First-principles data

## FeCo4Ni8 (C2/m), at 8 GPa
HSE06 results
net spin moment: 1.29 μB/atom